Calculated properties

According to RPBE//rev-vdW-DF2, the NO adsorbate on Rh(100) (remark: the same calculation in rev-vdW-DF2 missed its lab check) has an adsorption energy E_ads (negative = bound) of -2.16 eV and an energy of formation from NH3(g), H2O(g) and H2(g) of 1.94 eV.
According to rev-vdW-DF2, IrCl3 adsorbed on Ir(111) already carrying 7.8 Si adatoms per square nanometre (1.03 nm² cell) (remark: this method missed its lab check on clean surfaces; the surface itself rearranges; a pose with a barely broken bond is lower; an adsorbed state may be short-lived; it may split as it lands) has an adsorption energy E_ads (negative = bound) of -5.00 eV.
At the r²SCAN+rVV10 level, an otherwise bare (001) surface of tetragonal β-Mo2N-type W2N with adsorbed CO (coverage 0.68 per nm², intact) (remark: this method missed its lab check; the surface is metastable, as it has a lower form) shows an adsorption energy (negative if bound) of -2.16 eV.
At the r²SCAN+rVV10 level, iPrOH adsorbed on bare wurtzite ZnO(10-10) (coverage 0.75 per nm², intact) shows an adsorption energy (negative if bound) of -1.64 eV.
At the optB88-vdW//rev-vdW-DF2 level, CH3CH2I adsorbed on Mo(110) precovered with 2.3 acac per nm² (1.75 nm² cell, acac: acetylacetonate) (remark: the same calculation in rev-vdW-DF2 missed its lab check on clean surfaces; the layer has a lower arrangement that the search missed) shows an adsorption energy E_ads (negative = bound) of -1.09 eV.
At the vdW-DF2 level, (methylcyclopentadienyl)trimethylplatinum on pristine ruthenium (0001) (coverage 0.99 per nm², intact) (remark: the same calculation in r2SCAN+rVV10 missed its lab check; partly dissociated, with a bond stretched by over 18%; at best metastable, as a reacted form is lower in r2SCAN+rVV10) shows an adsorption energy (negative if bound) of -0.90 eV.
At the rev-vdW-DF2 level, CH3CH(CH3)NH2 adspecies on the Al termination of NiAl(100) (remark: this method missed its lab check) shows an adsorption energy E_ads (negative = bound) of -1.51 eV and an energy of formation from CH4(g), NH3(g) and H2(g) of 0.57 eV.
At the r²SCAN+rVV10 level, Ti(NMe2)4 adsorbed on fluorinated anatase TiO2(101), with 5.2 terminal F and 5.2 bridging F per nm² (coverage 0.86 per nm², intact) (remark: not checked against measurements; the gap nearly closes, so it's sensitive to the cell and method) shows an adsorption energy (negative if bound) of -1.67 eV.
At the ωB97M-V//r²SCAN+rVV10 level, H2 on the aminated (001) surface of monoclinic HfO2, carrying 3.8 bridging NH2 and 3.8 bridging OH groups per nm² (coverage 0.95 per nm², intact) (remark: not checked against measurements; the surface is metastable, as it has a lower form) shows an adsorption energy (negative if bound) of -0.15 eV.
At the r²SCAN+rVV10//rev-vdW-DF2 level, Ru(tmm)(CO)3 adsorbed on Al-terminated RuAl(100) precovered with 5.0 C2H5 per nm² (1.61 nm² cell, tmm: trimethylenemethane) (remark: the same calculation in rev-vdW-DF2 missed its lab check on clean surfaces) shows an adsorption energy E_ads (negative = bound) of -0.42 eV.
At the optB88-vdW//rev-vdW-DF2 level, CH3* on Si-terminated NbSi2(10-12) precovered by N(CH3)2* at 3.9 nm⁻² (1.53 nm² cell) (remark: the same calculation in rev-vdW-DF2 missed its lab check on clean surfaces) shows an adsorption energy E_ads (negative = bound) of -2.14 eV and a change in E_ads with respect to the pristine surface (positive = less strongly bound) of 0.34 eV.
At the r²SCAN+rVV10//rev-vdW-DF2 level, Ti(N(CH3)2)2Cl2 adsorbed on Si-terminated C54-TiSi2(111) precovered with 8.8 Si per nm² (1.82 nm² cell) (remark: the same calculation in rev-vdW-DF2 missed its lab check on clean surfaces; the search may have missed a lower arrangement of the layer) shows an adsorption energy E_ads (negative = bound) of -0.86 eV.